When O_i^{0} in face-centered cubic La (36-atom cell) is calculated with WC, the density of states within about 0.4 eV of the Fermi level is 1.593 states/eV per atom.

When the (010) surface of ZrTiO4 in P2/c (11.0 Å film) is calculated with RPBE (remark: doubtful: it includes the strain energy of another functional's geometry), the surface energy is 1.24 J/m².

We ran DFT-PBE on Fe_Ti in Sr2TiMoO6 in I4/m (1 in 4) (remark: doubtful) and found that its net spin moment of the cell is 1.864 μB.

When Al2InGaO6 in R3 is calculated with MACE-MPA-0 (machine-learned potential), the volume is 10.0 Å³ per atom.

We ran DFT-PBE on a (100) slab of PdNi in Pmmn (5.4 Å film) (remark: doubtful) and found that its density of states within about 0.2 eV of the Fermi level is 1.916 states/eV per atom.

We ran DFT (r2SCAN) on ordered Zn0.5Cd0.5SiBi2 in I-4 and found that its density of states within about 0.4 eV of the Fermi level is 0.072 states/eV per atom and its energy of mixing from CdSiBi2 and ZnSiBi2 in the I-42d structure is 6.656 meV/atom.

When a two-dimensional crystal of ordered Sn0.5Ge0.5Se0.5Te0.5 in Pmc21 (2 layers) is calculated with DFT-PBE (remark: doubtful), the ionization potential is 4.18 eV.

We ran DFT-PBE on a (11-20) slab of Co2AlSi2 in P-3m1 (5.8 Å film) (remark: doubtful: it includes the strain energy of another functional's geometry) and found that its surface energy is 1.70 J/m².

When B_i^{0} in ordered Ta0.5Nb0.5C in P-6m2 (48-atom cell) is calculated with DFT (LDA), the density of states within about 0.4 eV of the Fermi level is 0.356 states/eV per atom.

When a two-dimensional crystal of Bi3SbTe6 in Pm (2 layers) is calculated with HSE06@PBE, the computed smallest direct gap is 0.786 eV.

When a neutral Al interstitial in AlVC2 in R3m (28-atom cell) is calculated with DFT-PBEsol (remark: doubtful: the moment doesn't fit the electron count, so bands are partly filled on this k-mesh), the net spin moment of the cell is 0.719 μB and the largest spin moment on one atom is 0.115 μB.

When a (001) slab of NbGe2 in I4/mmm (17.0 Å film) is calculated with DFT-PBEsol, the mean distance to the nearest neighbour is 2.687 Å, the distance between the film's outermost nuclei is 15.07 Å and the shortest distance between two atoms is 2.617 Å.